Calculated properties

formula & space group & functional & avg. distance from P to its 2 NNs [Å] \\
\hline
ZnMgSi2P3N & P1 & PBE & 2.262 \\